Simulation summary

When CsHgN3O6 (space group R3) is calculated with rSCAN, the electron effective mass is 0.44 mₑ.
We ran HSE06 hybrid DFT on SrSnO<sub>3</sub> (space group Imma, orthorhombic) (+1% (100) biaxial strain) and found that its lattice parameter a is 5.681 Å, its length of lattice vector b is 8.131 Å, its c is 5.814 Å, its crystallographic density D<sub>x</sub> is 6.290 g/cm3, its mean nearest-neighbour distance is 2.156 Å and its shortest O–neighbor distance in the first coordination shell is 2.058 Å. Experimentally, unstrained SrSnO3 (orthorhombic, Pnma) has a density of 6.56 g/cm³ (powder, X-ray density).
When In2B2PAsSb2 (space group Amm2) is calculated with MACE-MPA-0 (machine-learned potential), the B<sub>0</sub> is 45 GPa.
When PbGa<sub>2</sub> (space group I4/mmm, tetragonal) is calculated with PET-OMat-S (machine-learned potential), the C<sub>44</sub> is 10.46 GPa, the isotropic Poisson ratio (VRH) is 0.373, the longitudinal sound speed in the polycrystalline material is 2.433 km s⁻¹, the transverse wave speed c<sub>T</sub> in a polycrystalline solid is 1.097 km s⁻¹ and the θ<sub>D</sub> from elastic constants is 128.3 K.
We ran TM on MnPd<sub>2</sub>Li (space group Fm-3m, cubic) (constrained to the MnPd<sub>2</sub>Ga lattice) and found that its magnetic moment per atom is 1.14 μ_B/atom.
When Ga<sub>6</sub>AlInAs<sub>7</sub>Sb (space group Cm, monoclinic) is calculated with PET-OMat-S (machine-learned potential), the V/N is 25.2 Å³/atom.
When fluorite-type SiO<sub>2</sub> is calculated with HSE12, the computed band gap is 4.07 eV. In experiments on SiO2 (phase not stated), the band gap is 9.0 eV (300 K).
We ran r2SCAN+D3(BJ) on C<sub>2</sub>Br<sub>3</sub>N (space group Cmc2<sub>1</sub>, orthorhombic) (at a pressure of 3 GPa) and found that its directional harmonic mean hole mass ⟨1/m<sub>h</sub>*⟩⁻¹ is 1.161 mₑ.
When Pb2HfS4 (space group Pbam) is calculated with DFT-LDA, the electron effective mass is 0.50 mₑ.
We ran GW (G0W0@PBEsol) on Sc<sub>5</sub>GaN<sub>6</sub> (space group C2/m, monoclinic) (+3% (001) biaxial strain) and found that its computed band gap is 1.41 eV.
We ran v2-sregTM on HgN3 (space group P21/c) and found that its computed minimum direct energy gap is 2.457 eV.
When TiZr<sub>5</sub>N<sub>5</sub> (space group C2/m, monoclinic) is calculated with MS-B86bl, the electronic density of states near the Fermi level (within about 0.4 eV) is 0.411 states/eV per atom.
We ran r2SCAN meta-GGA on In<sub>2</sub>Ga<sub>2</sub>N<sub>3</sub>As (space group P3m1, trigonal) (-0.8% uniaxial strain parallel to [0001]) and found that its mean transverse strain ε<sub>trans</sub> is 0.222 %.
We ran r2SCAN meta-GGA on MnFe11Ir4 (space group Pm-3m) (-0.8% biaxial strain in the (001) plane) and found that its magnetic moment per atom is 2.44 μ_B/atom.
We ran DFT (PBEsol) on PdAu2Fe4 (space group Cmmm) and found that its crystallographic density D<sub>x</sub> is 12.40 g/cm3, its mean nearest-neighbour distance is 2.513 Å, its lattice parameter a is 2.899 Å, its length of lattice vector b is 23.53 Å, its c is 2.841 Å and its average distance from the Pd site to its 14 nearest neighbors is 2.731 Å.
When Ti<sub>5</sub>NbCu<sub>6</sub> (space group Immm, orthorhombic) is calculated with r2SCAN+SOC, the electronic density of states near the Fermi level (within about 0.4 eV) is 0.944 states/eV per atom.
We ran r2SCAN meta-GGA on In<sub>5</sub>Sn<sub>3</sub> (space group P4/mmm, tetragonal) and found that its crystallographic density D<sub>x</sub> is 7.238 g/cm3 and its mean nearest-neighbour distance is 3.284 Å.
When Gd<sub>2</sub>CrO<sub>6</sub> (space group I-42m, tetragonal) is calculated with r2SCAN meta-GGA, the maximum site-projected spin moment is 6.752 μB.
We ran SevenNet-l3i5 (machine-learned potential) on Zn4NiMnGa2 (space group P4/mmm) (remark: not the ground state) and found that its formation energy is -0.04 eV atom⁻¹.
We ran r2SCAN meta-GGA on Ba2PdO3 (space group Immm) (on the lattice of Sr2PdO3) and found that its computed minimum direct energy gap is 0.909 eV.
When Ta<sub>8</sub>SeS<sub>3</sub> (space group I4mm, tetragonal) (at a pressure of 3 GPa) is calculated with r2SCAN+D3(BJ), the (V − V<sub>0</sub>)/V<sub>0</sub> is -3.003 %.
We ran SevenNet-l3i5+D3(BJ) (machine-learned potential) on CsZnIrCl<sub>6</sub> (space group P312, trigonal) and found that its formation energy is -1.13 eV atom⁻¹.
When orthorhombic MnAl<sub>6</sub> (-0.75% uniaxial strain parallel to [001]) is calculated with r2SCAN+rVV10, the electronic density of states near the Fermi level (within about 0.4 eV) is 0.313 states/eV per atom, the energy relative to the unstrained structure is 0.336 meV atom⁻¹ and the axial stress under uniaxial loading (tensile positive) is -1.188 GPa.
We ran r2SCAN meta-GGA on Mg<sub>2</sub>ZrMnN<sub>4</sub> (space group P2/m, monoclinic) (constrained to the Mg<sub>2</sub>ZrTiN<sub>4</sub> lattice) and found that its mean nearest-neighbour distance is 2.153 Å and its average distance from the Mn site to its 6 nearest neighbors is 2.113 Å.
When Bi<sub>2</sub>O<sub>2</sub>Se (space group I4/mmm, tetragonal) (-2.4% uniaxial strain parallel to [100]) is calculated with HSE06 hybrid DFT, the computed band gap is 1.10 eV.
We ran mBEEF on Pd<sub>6</sub>Mg<sub>2</sub>B (space group Fm-3m, cubic) and found that its formation energy is -0.68 eV atom⁻¹.
We ran DD-RSH-CAM on C7H7BrN2S (space group P-1) (at 1 GPa) and found that its computed minimum direct energy gap is 5.836 eV.
We ran GW (G0W0@HSE06) on Rb<sub>4</sub>NaLiB<sub>2</sub>P<sub>4</sub> (space group Cm, monoclinic) (constrained to the K<sub>4</sub>NaLiB<sub>2</sub>P<sub>4</sub> lattice) and found that its lowest photon energy hν with α ≥ 10 μm⁻¹ is 3.830 eV, its optical reflectivity at a wavelength of 589 nm is 14.29 %, its refractive index at 589 nm is 2.215, its imaginary refractive index (589 nm) is 0.000, its refractive index at 193 nm is 1.977 and its imaginary refractive index (193 nm) is 1.014.
When MgSiO<sub>3</sub> (space group P2<sub>1</sub>/c, monoclinic) (+1% (100) biaxial strain) is calculated with DFT-LDA, the directional harmonic mean hole mass ⟨1/m<sub>h</sub>*⟩⁻¹ is 5.162 mₑ.
When monoclinic NbTi$_2$SiGe$_5$ (space group C2) is calculated with MS-PBEl, the computed band gap is 0.00 eV.
We ran mBJ on rhombohedral BiAlO3 (space group R3c) (+2% biaxial strain in the (10-10) plane) and found that its computed minimum direct energy gap is 4.073 eV.
We ran SOGGA11 on Ti4AuC2As (space group P-6m2) and found that its electronic density of states near the Fermi level (within about 0.2 eV) is 0.752 states/eV per atom.